{"formula": "a-In–Ga–Zn–O with cation ratio In:Ga:Zn = 1:3:2", "case": "24 Zn atoms, melt-quench model no. 8, without defects", "xc": "r2SCAN meta-GGA", "remark": "such values missed their lab check; a learned potential made the glass", "mean absolute ⁶⁷Zn quadrupolar coupling constant C_Q over all sites [MHz]": 20.5, "mean zinc-67 quadrupolar coupling magnitude C_Q for the 19 atoms with 4 oxygen nearest neighbours [MHz]": 18.5, "mean zinc-67 quadrupolar coupling magnitude C_Q for the 3 atoms with 5 oxygen nearest neighbours [MHz]": 15.8}
{"formula": "amorphous ternary oxide containing indium and zinc in a mole ratio of 5 to 1", "case": "12 Zn atoms, melt-quench model no. 7, without defects", "xc": "HSE06 on r²SCAN geometries", "remark": "such values missed their lab check; a learned potential made the glass", "mean absolute ⁶⁷Zn quadrupolar coupling constant C_Q over all sites [MHz]": 21.7, "mean zinc-67 quadrupolar coupling magnitude C_Q for the 8 atoms with 4 oxygen nearest neighbours [MHz]": 22.2, "mean zinc-67 quadrupolar coupling magnitude C_Q for the 4 atoms with 5 oxygen nearest neighbours [MHz]": 20.8}